optB88-vdW on rev-vdW-DF2 geometries run on bare TiN(100), ordered monolayer of the phosphonic acid C10H6F17O3P (R-PO(OH)2 → RPO3* + H2, R = 1H,1H,2H,2H-perfluorodecyl), 2.8 molecules per nm², 1 per cell (remark: not checked against measurements) finished: energy of reaction per attached molecule starting from the unfunctionalised substrate and the gas (negative if downhill) = -4.47 eV
r2SCAN meta-GGA run on amorphous InGaZnO_x (In/Ga/Zn molar ratio 3/1/1), O atom (bonded to 3 In and 1 Ga; 3.12 Å from the defect) at an O vacancy (charge 0; the missing O was bonded to 1 In and 2 Ga; nearest metals Ga at 1.6 Å, In at 1.7 Å, Ga at 2.4 Å, Zn at 2.6 Å and In at 3.4 Å) (remark: such values missed their lab check; a learned potential made the glass) finished: ¹⁷O quadrupole coupling C_Q (eQV_zz/h) = 3.52 MHz, electric-field-gradient (EFG) asymmetry η = 0.64